Calculated properties

According to optB86b-vdW, Sr2RhGe in R3m has a density of 4.54 g/cm³, an energy above competing phases of 55 meV/atom and a states at Fermi level of 0.94 per eV per atom.

At the r²SCAN level, Zr3ZnO in Cmcm shows a phonon-limited resistivity at 300 K along the best direction of 28.18 μΩ cm.

According to r²SCAN, a (1 0 0) slab of Sr5Ta2O10 in P2_1 (remark: perhaps lowered by a distortion) has a surface energy of 0.86 J/m2.

At the Boltzmann equation in r2SCAN level, Li2FeSiO4 in Pmn21 shows a share of the lattice thermal conductivity that is tunnelling between modes at 300 K by the Boltzmann equation in r2SCAN of 3.38 % and a mean width of the phonons, as a share of their frequency, at 300 K by the Boltzmann equation in r2SCAN of 1.47 %.